{"compound": "Cu₅Ag", "space_group": "Amm2, #38", "method": "BEEF-vdW", "DOS within ~0.2 eV of E_F [states/eV per atom]": 0.307}
{"compound": "ScSeS(110) surface", "space_group": "C2/m, #12", "system": "film 14.5 angstroms in thickness", "method": "DFT (r2SCAN)", "calculated direct band gap [eV]": 0.966}
{"compound": "InZrTe(100) surface", "space_group": "I4/mmm, #139", "system": "film 4.0 angstroms in thickness", "method": "DFT (r2SCAN)", "DOS within ~0.2 eV of E_F [states/eV per atom]": 1.075}
{"compound": "ordered In₀.₂₅Ga₀.₇₅As", "space_group": "Pm, #6", "system": "gallium-site mercury (site 1 of 3), on 1 of 12 sublattice sites", "method": "PET-OMAD-S (machine-learned potential)", "energy of substitution [eV]": 1.10}
{"compound": "Cu₄NiCo", "space_group": "Cm, #8", "method": "EAM (force field)", "Hill shear modulus [GPa]": 56.58, "isotropic Young's modulus in the Voigt–Reuss–Hill (VRH) scheme [GPa]": 148.6, "isotropic Poisson ratio (VRH)": 0.313, "v_L (polycrystal) [km s⁻¹]": 4.859, "shear sound speed (polycrystalline) [km s⁻¹]": 2.536, "Debye temperature from elastic constants [K]": 372.1}
{"compound": "InPd₂RhSc₄", "space_group": "R-3m, #166", "system": "palladium-site lithium, on 1 of 8 sublattice sites", "method": "r2SCAN+SOC", "DOS within ~0.4 eV of E_F [states/eV per atom]": 0.593}
{"compound": "O3-TiNaS₂", "space_group": "R-3m, #166", "system": "neutral titanium vacancy, cell size N_atoms = 28", "method": "AM05", "DOS within ~0.4 eV of E_F [states/eV per atom]": 0.401}
{"compound": "ordered Cs₁.₅K₀.₅S", "space_group": "P-4m2, #115", "system": "neutral cesium vacancy (site 1 of 3), cell size N_atoms = 24", "method": "DFT (r2SCAN)", "mean outward relaxation of the nearest neighbours around the defect [Å]": 0.139, "largest atomic shift in the host crystal [Å]": 0.282}
{"compound": "ordered Cd₀.₇₅Zn₀.₂₅S₀.₅Te₀.₅", "space_group": "P3m1, #156", "system": "neutral antisite cadmium on the tellurium sublattice (next to 4 Cd), cell size N_atoms = 32", "method": "CAM-B3LYP", "remark": "doubtful", "calculated largest energy gap near the Fermi level [eV]": 2.364}
{"compound": "Mn₅Nb₄Zr(101) surface", "space_group": "P4/mmm, #123", "system": "film 11.9 angstroms in thickness", "method": "WC", "remark": "doubtful: it includes the strain energy of another functional's geometry", "surface energy σ [J m-2]": 2.91}
{"compound": "GaFeCsF₆(11-20) surface", "space_group": "P312, #149", "system": "film 5.4 angstroms in thickness", "method": "DFT (r2SCAN)", "E_vac − E_CBM [eV]": 2.11}
{"compound": "Mg9GaSn2", "space_group": "P4/mmm", "system": "Zn substituting for Sn, 1 in 8", "method": "DFT (r2SCAN)", "lattice parameter a [Å]": 4.393, "lattice parameter c [Å]": 13.24, "average nearest-neighbor distance at the 12-coordinate dopant site [Å]": 3.083, "volumetric strain based on volume per atom [%]": -0.709}